Calculated properties

HfZr4Ti2TcSe16 (C2/m) by HSE06 -> calculated band gap 0.4 eV
K4BeAs2 (R-3m) by r²SCAN+rVV10 -> magnetic moment 0.0 μ_B/atom
Ca7CuZn8O16 (Pmn21) by r²SCANh (remark: the magnetic order is undecided) -> magnetic moment 0.0 μ_B/atom
NbVO5 (P4/n) by r²SCAN+U+rVV10 -> cell volume per atom 13 Å³/atom
Nb3Rh (P4/mmm), (221) surface by r2SCAN -> γ_surf 2.2 J m-2
Li3Co2Mn3O8 (Fmm2) by r²SCAN+U -> cell volume per atom 9 Å³/atom
C15 LaPt2 by r2SCAN -> heat of formation -1.2 eV atom⁻¹
LiTlBa2Te3 (Cmce) by HSE06 -> calculated smallest direct band-gap energy Eg,dir 1.85 eV, calculated Eg (with SOC) 1.44 eV
Na4FeS4 (P-421c) by r²SCAN+rVV10 -> density 2.36 g/cm³, formation energy with respect to competing phases 92 meV/atom, atomisation energy per atom 3.41 eV atom⁻¹
Hf4Zr2Ti2N9 (Immm) by r2SCAN -> density 9.24 g/cm³, atomisation energy per atom 7.14 eV atom⁻¹, density of states at the Fermi energy 0.248 per eV per atom
FeAl10Mo9O30 (P1) by r²SCAN+U -> modulus of elasticity 162 GPa
Hf12Ga4Sn5B12 (P31m) by r2SCAN -> density 10.53 g/cm³, formation energy with respect to competing phases 60 meV/atom, atomisation energy per atom 6.13 eV atom⁻¹, density of states at the Fermi energy 0.28 per eV per atom
Sc5Nb2B8C2H2 (R-3m), spin-unpolarized by r2SCAN -> calculated band gap 0.0 eV
Cr4ReB3 (I4/mcm), (101) surface plane by r2SCAN -> electron work function 4.6 eV
ZrTl (Cmcm) by r2SCAN -> heat of formation -0.1 eV atom⁻¹
CaGeO3 perovskite (Pnma) by r2SCAN -> magnetic moment 0.0 μ_B/atom